Simulation summary

We ran r2SCAN on CaAgF₅ [P1̄] and found that its mass that the first step gives off as F2 is 7.8 %.